Simulation summary

Q: What does r²SCAN+rVV10//rev-vdW-DF2 give for Co(iPr-amd)2 adsorbed on Co/Si-terminated CoSi(100) precovered with 10.2 H per nm² (1.56 nm² cell, iPr-amd: N,N'-diisopropylacetamidinate) (remark: the same calculation in rev-vdW-DF2 missed its lab check on clean surfaces; the energy of spin polarization is rev-vdW-DF2's; close to its periodic image, so may depend on the cell's size; the slab's lower magnetic state isn't used; may be bound too weakly, as this method favours another spin)?
A: The ΔE_ads (negative for stable adsorption) is -1.81 eV and the adsorption energy difference from the bare surface (positive if weaker) is 2.17 eV.